[optB88-vdW] PtAgBi₂ (P3̄m1), (101̄0) surface plane, 7.7 Å film: N(E) within ~0.2 eV of E_F = 0.471 states/eV per atom
[HSE06+D3(BJ)] 3R-MoS₂ (R3m), Mo-site Rh (RhMo), 5% Rh: theoretical largest E_g near the Fermi energy = 0.884 eV, theoretical highest occupied to lowest unoccupied eigenvalue gap = 0.884 eV, net spin magnetization integrated over the cell = 3 μB, highest spin moment of any atom = 0.548 μB
[r²SCAN] Ca5Pd4Au (P4/mmm): N(E) within ~0.4 eV of E_F = 0.343 states/eV per atom
[HSE06] ordered Sn₀.₃₇₅Ge₀.₃₇₅Si₀.₂₅ (Pm), Sn-site In (InSn) (next to 1 Ge, 1 Si and 2 Sn), 1 in 12: theoretical highest occupied to lowest unoccupied eigenvalue gap = 0.000 eV